{"formula": "trigonal HgZn7Se7Te", "sg": "P3m1", "case": "under uniaxial strain of +2% in the [0001] direction", "xc": "PBE0", "calculated band gap [eV]": 1.60}
{"formula": "orthorhombic perovskite TiMgO3", "xc": "HSE06", "calculated lowest direct band-gap energy E_dir [eV]": 3.957, "expt.": "TiMgO3 (geikielite, R-3): band gap 3.7 eV"}